1. tetragonal NaLiMgTe$_{2}$ in No. 119: SCAN+rVV10 E$_{f}$ -0.99 eV per atom
2. tetragonal BaHgAsH in No. 129: mBEEF (remark: doubtful: it relaxed to a cell whose proportions differ from the given one's by over 8%) E$_{f}$ -0.58 eV per atom
3. monoclinic Sc$_{8}$Li$_{3}$Mg in No. 8: PBEsol E$_{f}$ 0.09 eV per atom
4. cubic WV in No. 221: r²SCAN E$_{f}$ -0.08 eV per atom
5. monoclinic Ba$_{2}$Cu$_{2}$O$_{3}$ in No. 12: r2SCAN+D4 (remark: doubtful: it includes the strain energy of another functional's geometry) E$_{f}$ -1.84 eV per atom
6. cubic Cs$_{3}$NaTe in No. 221: r²SCAN E$_{f}$ -0.65 eV per atom
7. tetragonal V$_{2}$NbSi$_{2}$ in No. 127: LDA E$_{f}$ -0.53 eV per atom
8. tetragonal BaSrWMoO$_{8}$ in No. 82: BEEF-vdW E$_{f}$ -2.71 eV per atom
9. beta-NbH: r²SCAN E$_{f}$ -0.28 eV per atom
10. monoclinic PbHfO$_{3}$ in No. 12: LDA (remark: doubtful: it includes the strain energy of another functional's geometry) E$_{f}$ -2.89 eV per atom
11. Ti2CN in Pmmn: PBEsol E$_{f}$ -1.46 eV per atom
12. orthorhombic InAlB$_{2}$P$_{4}$ in No. 25: r2SCAN+SOC E$_{f}$ -0.17 eV per atom